Computed values

* the fourth transition state in the aqueous cleavage of the Si-N bond of Si(NHSiH3)(NH2)2-NH2 (a cluster model of silicon nitride) by HF with H3PO4, 3 further explicit waters, etchant at 1 mol/L, its parts already together, associative path; at this point: Si-O breaks and H transfer: ωB97M-V/SMD//B3LYP-D4 WBI(Si–N_leaving) 0.50, partial charge on the central Si from IAO population analysis 1.75 e, IAO charge on the leaving N -0.75 e
* third stable intermediate on the aqueous H3PO4 pathway for Si-N bond breaking in SiF3-N(CH3)SiH3 as a cluster model of SiCN, 3 further explicit waters, etchant at 1 mol/L, associative path; at this point: adduct: ωB97M-V/SMD//B3LYP-D4 WBI(Si–N_leaving) 0.45, partial charge on the central Si from IAO population analysis 1.93 e, IAO charge on the leaving N -0.78 e
* intermediate IM1 of aqueous-phase Si–N cleavage by HF in the Si3N4 model cluster SiF3-NHSiH3, 6 further explicit waters, etchant at 1 mol/L, associative path; at this point: adduct: ωB97M-V/SMD//B3LYP-D4 WBI(Si–N_leaving) 0.80, partial charge on the central Si from IAO population analysis 1.99 e, IAO charge on the leaving N -1.20 e
* IM3 in the hydrolysis of the Si-N bond of Si(NHSiH3)(NH2)2-NH2 (Si₃N₄ cluster model) by water with H3PO4 as helper, in aqueous solution, 3 further explicit waters, etchant at 1 mol/L, associative path; at this point: adduct: ωB97M-V/SMD//B3LYP-D4 WBI(Si–N_leaving) 0.46, partial charge on the central Si from IAO population analysis 1.74 e, IAO charge on the leaving N -0.77 e, Wiberg bond order of the new Si–O bond 0.70